{"formula": "cluster of 6 Mn atoms on the bare TiN(100) surface", "case": "putative global minimum, unreacted with the surface", "xc": "GGA-PBEsol", "remark": "the same calculation in r2SCAN+rVV10 missed its lab check", "binding energy per atom against isolated adatoms (positive if bound) [eV]": 1.29, "energy to detach one atom as an isolated adatom [eV]": 1.36, "binding energy per atom against free atoms (positive if bound) [eV]": 3.14, "energy to split into adsorbed clusters of 4 and 2 atoms [eV]": 1.73, "energy to split into adsorbed clusters of 3 and 3 atoms [eV]": 3.13}
{"formula": "Al_2 on the α-cristobalite SiO₂(101) surface, surface F concentration 4.9 nm⁻²", "case": "putative global minimum, unreacted with the surface", "xc": "HSE06+D3(BJ)//r2SCAN+rVV10", "remark": "the same calculation in r2SCAN+rVV10 missed its lab check; rests on an intact structure that is metastable against reacting with the surface", "binding energy per atom against isolated adatoms (positive if bound) [eV]": 0.68, "energy to detach one atom as an isolated adatom [eV]": 1.36, "binding energy per atom against free atoms (positive if bound) [eV]": 1.04}
{"formula": "a 6-atom Ni cluster on monolayer 1T-HfS2", "case": "lowest form found, unreacted with the surface", "xc": "rev-vdW-DF2", "remark": "the same calculation in r2SCAN+rVV10 missed its lab check; a larger cell may hold a lower, longer shape; rests on an intact structure that is metastable against reacting with the surface; the flat form isn't level", "binding energy per atom against isolated adatoms (positive if bound) [eV]": -0.43, "energy to detach one atom as an isolated adatom [eV]": -0.79, "energy per atom relative to the bulk metal [eV]": 0.86, "energy to split into adsorbed clusters of 4 and 2 atoms [eV]": -0.32, "energy to split into adsorbed clusters of 3 and 3 atoms [eV]": -0.70}
{"formula": "Ru4 cluster adsorbed on clean alpha-Al₂O₃(0001)", "case": "putative global minimum, unreacted with the surface", "xc": "rev-vdW-DF2", "remark": "the same calculation in r2SCAN+rVV10 missed its lab check; the flat form isn't level", "binding energy per atom against isolated adatoms (positive if bound) [eV]": 2.28, "energy to detach one atom as an isolated adatom [eV]": 3.56, "energy per atom relative to the bulk metal [eV]": 2.84, "binding energy per atom against free atoms (positive if bound) [eV]": 4.32, "energy to split into adsorbed clusters of 2 and 2 atoms [eV]": 3.19}
{"formula": "2-atom In cluster on the bare m-HfO₂(-111) surface", "case": "putative global minimum, unreacted with the surface", "xc": "r2SCAN+rVV10", "remark": "this method missed its lab check", "binding energy per atom against isolated adatoms (positive if bound) [eV]": 0.22, "energy to detach one atom as an isolated adatom [eV]": 0.45, "binding energy per atom against free atoms (positive if bound) [eV]": 1.76}
{"formula": "5-atom Ir nanocluster on the CH₃-capped Si(111) surface, one CH₃ per top Si atom", "case": "putative global minimum, unreacted with the surface", "xc": "GGA-PBEsol", "remark": "the same calculation in r2SCAN+rVV10 missed its lab check; may include a change of the surface itself; an atom lies within the surface; includes the cost of raising sunken adatoms to the surface; rests on an intact structure that is metastable against reacting with the surface", "binding energy per atom against isolated adatoms (positive if bound) [eV]": -0.14, "energy to detach one atom as an isolated adatom [eV]": 0.82}
{"formula": "5-atom aluminum cluster on the (110) surface of tantalum", "case": "putative global minimum, unreacted with the surface", "xc": "GGA-PBEsol", "remark": "the same calculation in r2SCAN+rVV10 missed its lab check", "binding energy per atom against isolated adatoms (positive if bound) [eV]": 0.39, "energy to detach one atom as an isolated adatom [eV]": 0.52, "energy per atom relative to the bulk metal [eV]": -0.46, "binding energy per atom against free atoms (positive if bound) [eV]": 4.27, "energy to split into adsorbed clusters of 3 and 2 atoms [eV]": 0.74}
{"formula": "Mo_3 cluster supported on a MoTe₂ monolayer", "case": "putative global minimum, unreacted with the surface", "xc": "r2SCAN+rVV10", "remark": "this method missed its lab check; an atom lies within the surface; includes the cost of raising sunken adatoms to the surface; the flat form isn't level", "binding energy per atom against isolated adatoms (positive if bound) [eV]": -0.85}
{"formula": "2-atom iridium cluster on the (0001) surface of titanium", "case": "putative global minimum, unreacted with the surface", "xc": "GGA-PBEsol", "remark": "the same calculation in r2SCAN+rVV10 missed its lab check; includes a change of the slab's own moment; the program warned about an electronic state; the slab's magnetism may be an artefact", "binding energy per atom against isolated adatoms (positive if bound) [eV]": -0.12, "energy to detach one atom as an isolated adatom [eV]": -0.24, "energy per atom relative to the bulk metal [eV]": -0.75, "binding energy per atom against free atoms (positive if bound) [eV]": 9.12}
{"formula": "Ag_6 cluster supported on a WSe₂ monolayer", "case": "putative global minimum, unreacted with the surface", "xc": "rev-vdW-DF2", "remark": "the same calculation in r2SCAN+rVV10 missed its lab check", "binding energy per atom against isolated adatoms (positive if bound) [eV]": 1.12, "energy to detach one atom as an isolated adatom [eV]": 1.91, "energy per atom relative to the bulk metal [eV]": 1.06, "binding energy per atom against free atoms (positive if bound) [eV]": 1.70, "energy to split into adsorbed clusters of 4 and 2 atoms [eV]": 1.94, "energy to split into adsorbed clusters of 3 and 3 atoms [eV]": 2.41}
{"formula": "6-atom nickel cluster on the (111) surface of silver", "case": "putative global minimum, unreacted with the surface", "xc": "r2SCAN+rVV10", "remark": "this method missed its lab check", "binding energy per atom against isolated adatoms (positive if bound) [eV]": 0.87, "energy to detach one atom as an isolated adatom [eV]": 1.06, "energy per atom relative to the bulk metal [eV]": 1.37, "binding energy per atom against free atoms (positive if bound) [eV]": 3.48, "energy to split into adsorbed clusters of 4 and 2 atoms [eV]": 1.85, "energy to split into adsorbed clusters of 3 and 3 atoms [eV]": 1.57}
{"formula": "cluster of 2 Sb atoms on the bare AlN(10-10) surface", "case": "putative global minimum, unreacted with the surface", "xc": "GGA-PBEsol", "remark": "the same calculation in r2SCAN+rVV10 missed its lab check", "binding energy per atom against isolated adatoms (positive if bound) [eV]": 0.84, "energy to detach one atom as an isolated adatom [eV]": 1.69, "binding energy per atom against free atoms (positive if bound) [eV]": 3.28}
{"formula": "a 4-atom Rh cluster on bare rutile TiO2(110)", "case": "lowest form found, unreacted with the surface", "xc": "HSE06+D3(BJ)//r2SCAN+rVV10", "remark": "the same calculation in r2SCAN+rVV10 missed its lab check; depends on the slab's thickness", "binding energy per atom against isolated adatoms (positive if bound) [eV]": 0.72, "binding energy per atom against free atoms (positive if bound) [eV]": 3.07, "energy to split into adsorbed clusters of 2 and 2 atoms [eV]": 0.82}
{"formula": "6-atom cobalt cluster on the (111) surface of aluminum", "case": "putative global minimum, unreacted with the surface", "xc": "RPBE", "remark": "the same calculation in r2SCAN+rVV10 missed its lab check; a larger cell may hold a lower, longer shape; rests on an intact structure that is metastable against reacting with the surface", "binding energy per atom against isolated adatoms (positive if bound) [eV]": 0.57, "energy to detach one atom as an isolated adatom [eV]": 0.95, "energy per atom relative to the bulk metal [eV]": 0.65, "binding energy per atom against free atoms (positive if bound) [eV]": 3.70, "energy to split into adsorbed clusters of 4 and 2 atoms [eV]": 1.21, "energy to split into adsorbed clusters of 3 and 3 atoms [eV]": 0.85}
{"formula": "cluster of 2 Ag atoms on the bare ZrN(100) surface", "case": "putative global minimum, unreacted with the surface", "xc": "r2SCAN+rVV10", "remark": "this method missed its lab check", "binding energy per atom against isolated adatoms (positive if bound) [eV]": 0.09, "energy to detach one atom as an isolated adatom [eV]": 0.18, "energy per atom relative to the bulk metal [eV]": 0.96, "binding energy per atom against free atoms (positive if bound) [eV]": 2.21}
{"formula": "a 2-atom Au cluster on bare MgO(100)", "case": "lowest form found, unreacted with the surface", "xc": "HSE06+D3(BJ)//r2SCAN+rVV10", "remark": "the same calculation in r2SCAN+rVV10 missed its lab check", "binding energy per atom against isolated adatoms (positive if bound) [eV]": 0.89, "energy to detach one atom as an isolated adatom [eV]": 1.78, "binding energy per atom against free atoms (positive if bound) [eV]": 2.05}